Hf4Zr3N7 [R-3m], +1.5% shear strain between [0001] and [1-100]
functional: r2SCAN meta-GGA
density of states within about 0.4 eV of the Fermi level: 0.299 states/eV per atom
energy relative to the unstrained cell: 1.650 meV/atom
shear stress: 2.990 GPa

Ge<sub>5</sub>Si<sub>3</sub> [P3m1, trigonal]
functional: GGA-PBE
volume: 23 Å³/atom

orthorhombic DyNi₈Ge₅ [Pmmn, orthorhombic]
functional: GGA-PBE
remark: 4f levels left out
calculated gap between filled and empty bands at the mesh's k-points, which can be wider than the band gap (0 if under 0.1 eV): 0.00 eV

monoclinic Pb₄SSeTe₂ [Pm]
functional: rSCAN
remark: doubtful
mean electron mass: 0.22 m_e

Bi<sub>2</sub>ScAlO<sub>6</sub> [P4/mmm, tetragonal]
functional: MACE-MPA-0 (machine-learned potential)
remark: without LO-TO splitting
top optical phonon: 700 cm-1

TiSSe [P-6m2], on the lattice of MoSSe
functional: PBE+D3(BJ)
density of states within about 0.2 eV of the Fermi level: 0.406 states/eV per atom

AlBAs<sub>2</sub> [R3m, rhombohedral], on the lattice of GaBAs2
functional: DFT-LDA
lowest optical phonon at the zone centre (negative if imaginary): 87.72 cm⁻¹

Ta3W5 [Pmmm]
functional: AM05
volume: 16 Å³/atom

KBiRu<sub>2</sub>O<sub>6</sub> [Imm2, orthorhombic]
functional: vdW-DF-C09
density of states within about 0.2 eV of the Fermi level: 0.612 states/eV per atom
spin polarisation near the Fermi level: -18.07 %
largest spin moment on one atom: 1.013 μB

Sb<sub>2</sub>S<sub>3</sub> [R-3m, rhombohedral]
functional: GW (G0W0 from PBEsol)
calculated band gap: 0.4 eV
lab value: Sb2S3 (antimonite, Pnma): band gap = 1.7 eV

CsLaSn<sub>2</sub>O<sub>6</sub> [I-42m, tetragonal]
functional: HSE06 hybrid DFT
calculated smallest direct gap: 2.510 eV

NiSi<sub>2</sub> [Fm-3m, cubic]
functional: vdW-DF2
elastic constant C44: 54.07 GPa
Poisson's ratio (Hill average): 0.343
longitudinal speed of sound in a polycrystal: 6.159 km/s
transverse speed of sound in a polycrystal: 3.010 km/s
elastic Debye temperature: 412.0 K